Crystal & Space group & System & Method & Remark & Workfunction [eV] \\
\hline
Fe2YBSi & I4mm & (100) slab, 3.7 Å thick film & HISS & doubtful & 3.30 \\
Pd12Mo & Im-3 & (001) slab, 7.3 Å thick film & WC & doubtful & 5.01 \\